CaSn3 (Pm-3m)
functional: r²SCAN
density: 6.18 g/cc
decomposition energy (negative if stable): 53 meV per atom
E_coh: 3.32 eV per atom
density of states at the Fermi level: 0.24 per eV per atom
lab value: density 6.01 g/cm³ (273 K)

rutile MgF2 (P42/mnm), temperature: 300
functional: PET-MAD
BTE-calculated κ_latt in the direction of easiest heat flow at 300 K (ML interatomic potential): 29.57 W/m-K
lattice thermal conductivity along the least conductive direction at 300 K (BTE, machine-learned potential): 19.03 W/m-K
lattice thermal conductivity anisotropy ratio κ_max/κ_min at 300 K (BTE, machine-learned potential): 1.55
Tr(κL)/3 of the isotope-pure crystal at 300 K from the phonon Boltzmann equation with an ML interatomic potential: 22.90 W/m-K
MLIP-BTE average phonon linewidth normalized by frequency at 300 K: 1.1 %
thermal-conductivity-weighted median phonon mean free path at 300 K from the BTE with a machine-learning interatomic potential: 15.2 nm